| crystal | case | theory | remark | result |
|---|---|---|---|---|
| Si–Si scission by NH₂O⁻(aq) at SiF-Si in a Si(111) cluster model (corner site, H-terminated Si10 cage) | 3 additional explicit H₂O, etchant at 1 mol L⁻¹, associative reaction path | ωB97M-V/C-PCM//B3LYP-D4 | this method missed its lab check | Gibbs energy barrier at 25 °C (largest rise from the reactants or any minimum reached first) 42.2 kJ/mol; log10 of the Eyring rate per bond in s⁻¹ (25 °C, 1 mol/L of etchant) 5.4 |
| aqueous cleavage of the Si-Si bond of SiH(NH2)2-SiH3 (a cluster model of silicon-rich nitride) by water | associative pathway in pure water, 3 extra explicit H2O | ωB97M-V/C-PCM//B3LYP-D4 | this method missed its lab check | Gibbs energy barrier at 25 °C (largest rise from the reactants or any minimum reached first) 79.0 kJ/mol; log10 of the Eyring rate per bond in s⁻¹ (25 °C, in pure water) -1.0 |
| aqueous Sn(OH)₃-OSn(OH)₃ + HF reaction (Sn–O cleavage, SnO₂ cluster model) | 1 further explicit water, etchant at 1 mol/L, an alternative to the lowest path found, a path on which the metal first binds the new group | r2SCAN-D4/SMD//B3LYP-D4 | this method missed its lab check; the metal has fewer neighbors than in many solids, so may react far more easily than its film; the metal may hold too few waters; ωB97M-V's barriers on metals are below measured ones; forms with a further bridge, which can be much lower, were left out | Gibbs energy barrier at 25 °C (largest rise from the reactants or any minimum reached first) 54.2 kJ/mol |
| the aqueous cleavage of the Si-O bond of Si(OH)2-O in the ring Si(OH)2O(SiH2O)3 (a cluster model of SiO2) by H3PO4 with H3O⁺ | 3 further explicit waters, etchant at 1 mol/L, its parts already together, associative path | PBE0-D3(BJ)/SMD//B3LYP-D4 | this method missed its lab check | Gibbs energy barrier at 25 °C (largest rise from the reactants or any minimum reached first) 68.8 kJ/mol; log10 of the Eyring rate per bond in s⁻¹ (25 °C, 1 mol/L of preassociated etchant) 0.7 |